Calculations on SrMgSbF [P4/nmm] with r2SCAN yield an electronic permittivity by r2SCAN of 6.36.
Calculations on ScCrSi [Pnma] with PBE yield a density of 4.45 g/cm³, a cohesive energy of 4.78 eV/atom and a states at Fermi level of 0.61 per eV per atom.